DFT results

GaInO4Zn (No. 10), vacancy–H defect pair (v_Ga–H_i), Ga and Zn ordered in rows, charge -1, spin 1/2, about C1 symmetry, nucleus: In with 6 O at 2.12 to 2.26 Å, 4.76 Å from the atom with the most spin; PBEsol on HSE06 geometries (remark: this charge is never the stable one; the isotropic part lacks core polarization); indium-115 isotropic HFC constant -16.9 MHz; ¹¹⁵In anisotropic HF coupling A_aniso (A∥ = A_iso + 2A_aniso) 0.52 MHz
c-In2O3, N–N defect pair (N_O–N_O), charge +1, spin 1/2, about C2 symmetry, nucleus: In with 5 O at 2.11 to 2.24 Å and 1 N at 2.30 Å, 2.3 Å from the atom with the most spin, mean of 2 alike; DD-PBE0 on HSE06 geometries (remark: rough, as it's sensitive to the k-mesh; the isotropic part lacks core polarization); indium-115 isotropic HFC constant -39.6 MHz; ¹¹⁵In anisotropic HF coupling A_aniso (A∥ = A_iso + 2A_aniso) 4.69 MHz